Calculated properties

## magnesium cadmium selenide Mg3Cd4Se7 [R3m]
DFT (PBEsol) results
me*: 0.11 m_0